Simulation summary

Task: estimate the RPBE on rescaled r2SCAN geometries result for O trapped at a vacancy of Mo in Mo2C [Pbcn] (O next to 5 Mo and 2 C) (remark: not checked against measurements; the lowest interstitial has a host atom off its site, which may take a high barrier to reach; in the undisturbed crystal it would dissolve less, bind to vacancies more strongly and perhaps move faster; a lower form may have been missed).
Answer: binding energy of interstitial O to the vacancy (positive if they attract, without zero-point energy) 1.12 eV and binding energy of interstitial O to the vacancy (positive if they attract, with zero-point energy from r2SCAN) 1.15 eV

Q: What does r²SCAN give for the bound O–vacancy pair, with the vacancy on the Al site, in V2AlC [P6_3/mmc, No. 194] (oxygen with 2 Al and 2 V in its coordination shell) (remark: not checked against measurements)?
A: The binding energy of interstitial O to the vacancy (positive if they attract, without zero-point energy) is 0.39 eV and the binding energy of interstitial O to the vacancy (positive if they attract, with zero-point energy) is 0.40 eV.

Task: estimate the r2SCAN+rVV10 on rescaled r2SCAN geometries result for the bound O–vacancy pair, with the vacancy on the Zr site, in ZrC [Fm-3m, No. 225] (O coordinated to 5 Zr, host C in off-lattice positions) (remark: not checked against measurements; the lone vacancy reconstructs, with host C displaced off the lattice sites).
Answer: binding energy of interstitial O to the vacancy (positive if they attract, without zero-point energy) 4.56 eV and binding energy of interstitial O to the vacancy (positive if they attract, with zero-point energy from r2SCAN) 4.55 eV

Task: estimate the r2SCAN+rVV10 on rescaled r2SCAN geometries result for the bound O–vacancy pair, with the vacancy on the Nb site, in NbSi2 [P6_222, No. 180] (oxygen with 3 Si in its first coordination shell) (remark: not checked against measurements).
Answer: binding energy of interstitial O to the vacancy (positive if they attract, without zero-point energy) 1.60 eV and binding energy of interstitial O to the vacancy (positive if they attract, with zero-point energy from r2SCAN) 1.61 eV

Q: What does r²SCAN give for the bound O–vacancy pair, with the vacancy on the Si site, in MoSi2 [I4/mmm, No. 139] (oxygen with 2 Si and 1 Mo in its coordination shell) (remark: not checked against measurements)?
A: The binding energy of interstitial O to the vacancy (positive if they attract, without zero-point energy) is 2.09 eV and the binding energy of interstitial O to the vacancy (positive if they attract, with zero-point energy) is 2.11 eV.